First-principles data

r²SCAN+U gives U2O2Cl5 [Cmmm] a hole effective mass along the b axis of 1.9 m_e and an a-axis hole effective mass of 4.9 m_e.
r²SCAN+U+rVV10 gives triclinic TiNa2CsBr6 [P1] a hole effective mass at 24° from the normal to the ac plane of 4.8 m_e, a valence-band hole effective mass at an angle of 20° to c of 8.7 m_e and an effective mass of holes at 20° to the bc-plane normal of 26 m_e.
r²SCAN+rVV10 predicts that monoclinic IrInSe3 [C2/m] has a hole effective mass along the b axis of 0.52 m_e, a hole mass 15° off [101] of 0.54 m_e and a hole mass 13° off [10−1] of 1.5 m_e.
r²SCAN+U gives orthorhombic MnCmGe2O7 [Cmme] a hole effective mass along the b axis of 2.5 m_e, a hole effective mass along c of 6.5 m_e and an a-axis hole effective mass of 9.7 m_e.
r²SCAN+rVV10 gives monoclinic C8H12ClN3O3S [P2_1] a hole mass 2° off [101] of 4.6 m_e, a hole effective mass along the b axis of 19 m_e and a hole mass 7° off [10−1] of 42 m_e.
r2SCAN meta-GGA predicts that orthorhombic BaOHCl [Pnma] has a hole effective mass along c of 2.2 m_e, a hole effective mass along the b axis of 2.4 m_e and an a-axis hole effective mass of 5.3 m_e.
r2SCAN meta-GGA gives trigonal Pm2PrN3 [P-3m1] an in-plane (ab) hole effective mass of 0.44 m_e and a hole effective mass along c of 0.46 m_e.
r²SCAN+rVV10 predicts that orthorhombic InHg2KS4 [I222] has a hole effective mass along the b axis of 1.1 m_e, a hole effective mass along c of 2.5 m_e and an a-axis hole effective mass of 3.9 m_e.
r²SCAN+rVV10 gives Rb2SrUS4 [P2/m] a hole effective mass along the b axis of 1.1 m_e and a hole effective mass at 6° from the a axis of 15 m_e.
r2SCAN meta-GGA gives Hg2Mo2TeO9 [P21/c] a hole effective mass at 3° from the a axis of 0.84 m_e, a hole effective mass at 3° from the normal to the ab plane of 2.2 m_e and a hole effective mass along the b axis of 2.8 m_e.
r2SCAN meta-GGA gives monoclinic ReRb3Cs2O6 [C2/m] an effective hole mass mh parallel to [101] of 4.7 m_e, an effective hole mass mh parallel to [10−1] of 10 m_e and a hole effective mass along the b axis of 19 m_e.
r²SCAN+rVV10 gives MoO3-II [P21/m] an a-axis hole effective mass of 0.91 m_e and a hole effective mass along the b axis of 1.7 m_e.
r²SCAN+rVV10 gives triclinic C6H5NO7PbS [P-1] a valence-band hole effective mass at an angle of 20° to c of 0.79 m_e, a hole effective mass mh* at 26° from [010] of 6.2 m_e and an effective mass of holes at 16° to the bc-plane normal of 7.9 m_e.
r²SCAN+rVV10 gives C5H7N3OS [P-1] a hole mass 9° off [111] of 2.8 m_e, a hole effective mass at 7° from the a axis of 9.3 m_e and a hole mass 7° off [01−1] of 22 m_e.
r2SCAN meta-GGA gives KAg5F8 [P1] a hole effective mass at 3° from the a axis of 1.8 m_e and a hole effective mass mh* at 7° from [010] of 3.7 m_e.
r2SCAN meta-GGA predicts that tetragonal GaNaS2 [I-42d] has an in-plane (ab) hole effective mass of 1.2 m_e and a hole effective mass along c of 0.52 m_e.
r2SCAN meta-GGA predicts that trigonal Ba3Si6O9N4 [P3] has an in-plane (ab) hole effective mass of 5.1 m_e and a hole effective mass along c of 15 m_e.
r2SCAN meta-GGA predicts that monoclinic HfCdNa2O4 [P2/m] has a hole effective mass along the b axis of 0.68 m_e and an a-axis hole effective mass of 1.7 m_e.
r²SCAN+rVV10 gives triclinic C17H14O3S [P-1] a hole mass 19° off [11−1] of 2.3 m_e, a hole mass 6° off [1−10] of 3.6 m_e and a hole mass 3° off [111] of 8.7 m_e.
r²SCAN+rVV10 gives monoclinic ScK2HCl6 [C2/m] a hole effective mass at 9° from the normal to the ab plane of 0.66 m_e and a hole effective mass at 9° from the a axis of 1.6 m_e.
r2SCAN meta-GGA predicts that hexagonal GdCsO2 [P6_3/mmc] has an in-plane (ab) hole effective mass of 8.9 m_e and a hole effective mass along c of 5.1 m_e.
r²SCAN+U gives monoclinic MnAl2Sb2P6O24 [P2_1/c] a hole effective mass along c of 1.6 m_e and a hole effective mass along the b axis of 2.6 m_e.
r²SCAN+rVV10 gives monoclinic CsIBr4 [C2/c] a hole effective mass at 2° from the normal to the ab plane of 1.5 m_e, a hole effective mass at 2° from the a axis of 7.2 m_e and a hole effective mass along the b axis of 14 m_e.
r2SCAN meta-GGA predicts that rhombohedral Li2ZnC2O6 [R-3] has an in-plane (ab) hole effective mass of 2.4 m_e and a hole effective mass along c of 5.9 m_e.
r²SCAN+U predicts that monoclinic MnFeP2O8 [P2_1/m] has a hole effective mass along the b axis of 0.64 m_e and an a-axis hole effective mass of 5.6 m_e.
r²SCAN+U gives Gd5Mo2O12 [P1] a hole mass 4° off [10−1] of 12 m_e and a hole effective mass at 16° from the normal to the ac plane of 17 m_e.
r²SCAN+rVV10 gives C12H10Cl2CuN2O5 [P-1] a hole effective mass mh* at 14° from [010] of 44 m_e.
r2SCAN meta-GGA gives trigonal AgIrRb2H6 [P-3m1] a hole effective mass along c of 4.6 m_e.
r²SCAN+rVV10 predicts that orthorhombic Cs4Cl3F [Cmmm] has a hole effective mass along c of 4.0 m_e, an a-axis hole effective mass of 34 m_e and a hole effective mass along the b axis of 46 m_e.
r²SCAN+U predicts that monoclinic TaMnCa2O6 [P2_1/c] has a hole effective mass along the b axis of 0.61 m_e and an a-axis hole effective mass of 0.67 m_e.
r²SCAN+rVV10 predicts that orthorhombic SnPb2S4 [Cmmm] has a hole effective mass along c of 0.19 m_e, an a-axis hole effective mass of 0.42 m_e and a hole effective mass along the b axis of 1.2 m_e.
r²SCAN+U+rVV10 predicts that trigonal MnZnCl6 [P-31m] has an in-plane (ab) hole effective mass of 2.4 m_e and a hole effective mass along c of 3.4 m_e.